| Crystal | Space group | Case | Functional | Remark | Defect pairing energy (negative when pairing is favourable) [eV] |
|---|---|---|---|---|---|
| La6Rh10Pt2Ga3As9 | C2, No. 5 | middle pair | r2SCAN | doubtful: the cells may differ in a second way, such as a distortion that only some of them made, so their differences needn't come from the stated change | -0.251 |